Simulation summary

Calculations on La4Ag3In [R-3m] with r²SCAN yield a nearest neighbours (La–Ag) of 3.22 Å and a nearest neighbours (La–In) of 3.38 Å. With r2SCAN+U, we obtain for NpSr₂K₃O₆ [C2/m, No. 12] a nearest neighbours (Np–O) of 2.17 Å, a nearest neighbours (Sr–O) of 2.53 Å and a nearest neighbours (K–O) of 2.72 Å. With r²SCAN, we obtain for PtLaSr₂Ba [P4/mmm, No. 123] a nearest neighbours (La–Pt) of 2.83 Å, a nearest neighbours (Sr–Pt) of 3.11 Å and a nearest neighbours (Ba–Sr) of 4.21 Å. Calculations on MnLiFr₂O₄ [Cmc2₁, No. 36] with r2SCAN+U yield a nearest neighbours (Mn–O) of 1.69 Å, a nearest neighbours (Li–O) of 1.95 Å and a nearest neighbours (Fr–O) of 3.12 Å. With r²SCAN, we obtain for Ca3O2(SO4) [Cmc21] a nearest neighbours (S–O) of 1.48 Å and a nearest neighbours (Ca–O) of 2.13 Å. With r2SCAN+U, we obtain for MnCoSr₂O₆ [I4/mmm, No. 139] a nearest neighbours (Co–O) of 1.86 Å, a nearest neighbours (Mn–O) of 1.90 Å and a nearest neighbours (Sr–O) of 2.71 Å. Calculations on CuHf₂Si₄ [Cmcm, No. 63] with r²SCAN yield a nearest neighbours (Cu–Si) of 2.38 Å, a nearest neighbours (Si–Si) of 2.41 Å and a nearest neighbours (Hf–Si) of 2.69 Å. Calculations on Ga₈Co₂Pr [Pbam, No. 55] with r²SCAN yield a nearest neighbours (Co–Ga) of 2.30 Å and a nearest neighbours (Pr–Ga) of 3.09 Å. Calculations on PdCoMg₄La₂ [Amm2, No. 38] with r²SCAN yield a nearest neighbours (Mg–Co) of 2.80 Å, a nearest neighbours (Mg–Pd) of 2.80 Å, a nearest neighbours (La–Co) of 2.95 Å and a nearest neighbours (La–Pd) of 2.95 Å. Calculations on Ag₂YCa₂ [P4/mbm, No. 127] with r²SCAN yield a nearest neighbours (Ag–Ag) of 2.85 Å, a nearest neighbours (Y–Ag) of 3.11 Å and a nearest neighbours (Ca–Ag) of 3.19 Å. With r²SCAN, we obtain for PuP5 [P21/m] a nearest neighbours (P–P) of 2.20 Å and a nearest neighbours (Pu–P) of 2.83 Å. With r²SCAN, we obtain for InPdCoZr [F4̄3m, No. 216] a nearest neighbours (Co–In) of 2.80 Å, a nearest neighbours (Pd–In) of 2.80 Å and a nearest neighbours (Zr–Co) of 2.80 Å. With r2SCAN+rVV10, we obtain for K₂RbAsCl₆ [R3, No. 146] a nearest neighbours (As–Cl) of 2.47 Å, a nearest neighbours (K–Cl) of 3.07 Å and a nearest neighbours (Rb–Cl) of 3.12 Å. With r2SCAN+rVV10, we obtain for C₁₃H₁₈N₂O₃Sn [P1̄, No. 2] a nearest neighbours (H–C) of 1.08 Å, a nearest neighbours (C–O) of 1.28 Å, a nearest neighbours (N–C) of 1.30 Å, a nearest neighbours (C–C) of 1.37 Å and a nearest neighbours (Sn–C) of 2.13 Å. Calculations on Ca5ZnGa2 [I4/mcm] with r²SCAN yield a nearest neighbours (Ga–Ga) of 2.54 Å, a nearest neighbours (Ca–Ga) of 3.15 Å and a nearest neighbours (Ca–Zn) of 3.36 Å. With r2SCAN+rVV10, we obtain for WLiRbS₄ [P2₁/m, No. 11] a nearest neighbours (W–S) of 2.18 Å, a nearest neighbours (Li–S) of 2.45 Å and a nearest neighbours (Rb–S) of 3.31 Å. With r²SCAN, we obtain for BiAu₃La [Cmcm, No. 63] a nearest neighbours (Au–Au) of 2.71 Å, a nearest neighbours (Au–Bi) of 2.99 Å and a nearest neighbours (La–Au) of 3.26 Å. With r2SCAN+rVV10, we obtain for Tl2SrCuBr5 [Cmc21] a nearest neighbours (Cu–Br) of 2.41 Å, a nearest neighbours (Sr–Br) of 3.01 Å and a nearest neighbours (Tl–Br) of 3.24 Å. Calculations on Al₃Au₆Eu₂ [R3̄c, No. 167] with r²SCAN yield a nearest neighbours (Au–Al) of 2.58 Å and a nearest neighbours (Eu–Au) of 3.24 Å. Calculations on Al₁₂Mg₁₆Y [I4̄3m, No. 217] with r²SCAN yield a nearest neighbours (Al–Al) of 2.68 Å, a nearest neighbours (Mg–Al) of 2.84 Å, a nearest neighbours (Mg–Mg) of 3.01 Å and a nearest neighbours (Y–Al) of 3.20 Å. Calculations on Bi₄Y₅S [I4/m, No. 87] with r2SCAN+rVV10 yield a nearest neighbours (Y–S) of 2.91 Å and a nearest neighbours (Y–Bi) of 3.07 Å. With r²SCAN, we obtain for AgCe₂Li₃Se₆ [C2/m, No. 12] a nearest neighbours (Li–Se) of 2.77 Å, a nearest neighbours (Ce–Se) of 2.84 Å and a nearest neighbours (Ag–Se) of 2.91 Å. Calculations on Ti₂NpBa₃O₉ [P3̄m1, No. 164] with r²SCAN yield a nearest neighbours (Ti–O) of 1.96 Å, a nearest neighbours (Np–O) of 2.21 Å and a nearest neighbours (Ba–O) of 2.84 Å. With r²SCAN, we obtain for InZn₃Mg₄Ba₂ [P4̄m2, No. 115] a nearest neighbours (Mg–Zn) of 2.75 Å, a nearest neighbours (Mg–In) of 2.90 Å and a nearest neighbours (Ba–Zn) of 3.67 Å.